Computed values

crystal  space group  system  method  remark  defect formation energy [eV]
FrRbSb3  Fmmm  neutral Fr-on-Rb antisite, 30-atom cell, from the pure elements  DFT-PBEsol  doubtful: it relaxed to a cell whose proportions differ from the given one's by over 8%  0.1